| Crystal | Symmetry | Functional | Remark | E_f [eV per atom] | expt. |
|---|---|---|---|---|---|
| Pb2LaNbO6 | Pmm2 | WC | doubtful: it includes the strain energy of another functional's geometry | -2.34 | - |
| monoclinic Y3Sc2Al3N8 | Cm, no. 8 | DFT-PBEsol | - | -1.57 | - |
| tetragonal Na2MgZnAs2 | P-4m2, no. 115 | PET-MAD-S 1.6 (machine-learned potential) | - | -0.69 | - |
| L12 FeCu3 | Pm-3m, no. 221 | DFT-r2SCAN | not the ground state | 0.22 | - |
| hexagonal Dy3NiAlS7 | P63, no. 173 | DFT-PBE | - | -1.85 | - |
| orthorhombic Nb2O5 (niobia) | Pmmn, no. 59 | SevenNet-0 (machine-learned potential) | - | -2.57 | Nb2O5 (phase not stated): formation enthalpy = -1905.8 kJ/mol, or -2.8218 eV/atom |
| orthorhombic BaSrRu2O6 | Amm2, no. 38 | DFT-r2SCAN | - | -1.91 | - |
| rorisite (CaFCl) | P4/nmm | DFT-PBEsol | - | -3.23 | - |
| rhombohedral LiVS3 | R3c, no. 161 | PET-MAD-S 1.6 (machine-learned potential) | - | -0.94 | - |
| orthorhombic ScNiBO4 | Pmc21, no. 26 | PBE+U | - | -2.80 | - |
| TiC3O8 | C2/m | DFT-PBEsol | doubtful: it includes the strain energy of another functional's geometry | -0.27 | - |
| orthorhombic LaPb2TaO6 | Pmm2, no. 25 | DFT-r2SCAN | - | -2.44 | - |
| NbMoCo | Ima2 | DFT-r2SCAN | - | 0.00 | - |
| cubic VRuSi | F-43m, no. 216 | DFT-PBE | - | -0.24 | - |
| trigonal WPtS3Te | P3m1, no. 156 | DFT (LDA) | doubtful: it includes the strain energy of another functional's geometry | -0.20 | - |
| W2Ge3C5 | I-4m2 | DFT-r2SCAN | - | 0.51 | - |
| trigonal Hg2Be2S3Se | P3m1, no. 156 | DFT-PBE | - | -0.39 | - |
| trigonal Na4Ga4SSe7 | P3m1, no. 156 | PBE+D3(BJ) | - | -0.16 | - |
| orthorhombic HfTiGe2 | Cmmm, no. 65 | r2SCAN+rVV10 | doubtful: it includes the strain energy of another functional's geometry | -0.50 | - |
| trigonal Y2Sc3InN6 | P3m1, no. 156 | SevenNet-l3i5 (machine-learned potential) | - | -1.48 | - |
| orthorhombic Ba2BiNbO6 | Amm2, no. 38 | DFT-r2SCAN | - | -2.65 | - |
| tetragonal CdZnO2 | P4/mmm, no. 123 | rVV10 | - | -1.07 | - |
| monoclinic Ga4Al4NP7 | Cm, no. 8 | DFT (LDA) | - | -0.51 | - |
| CdMgSTe | P3m1 | PET-MAD-S 1.6 (machine-learned potential) | - | -0.96 | - |